Simulation summary

BaNbS3 (P63/mmc), point defect V_S (q = 0), sulfur-rich environment by r2SCAN → defect formation energy 2.4 eV
mullite-type PbAlO(BO3), point defect V_O (q = 0), oxygen-rich environment by r2SCAN → defect formation energy 5.9 eV
xifengite (Fe5Si3), point defect V_Fe (q = 0), iron-rich environment by r2SCAN → defect formation energy 1.1 eV
YTi2Pd9 (P4/mmm), point defect V_Pd (q = 0), palladium-rich environment by r2SCAN → defect formation energy 1.6 eV
Sr9Sn3O2 (P-3m1), point defect V_Sr (q = 0), strontium-rich environment by r2SCAN → defect formation energy 0.6 eV
LaPdHg (P-62m), point defect V_La (q = 0), lanthanum-rich environment by r2SCAN → defect formation energy 3.1 eV
KLaPdO3 (Immm), neutral O vacancy, O-rich by r2SCAN → defect formation energy 2.3 eV
Pb2IrO6 (Pnnm), point defect V_O (q = 0), oxygen-rich environment by r2SCAN → defect formation energy 2.5 eV
Zr3WN6 (Cmc21), neutral N vacancy, N-rich by r2SCAN → defect formation energy 2.9 eV
CaV4O10 (P-1), point defect v_V (q = 0), vanadium-rich environment by r2SCAN+U → defect formation energy 6.5 eV
Ag3BiTe3 (R-3), point defect V_Te (q = 0), tellurium-rich environment by r2SCAN+rVV10 → defect formation energy 1.8 eV
Ti2Si2O7 (C2/m), point defect V_O (q = 0), oxygen-rich environment by r2SCAN → defect formation energy 5.3 eV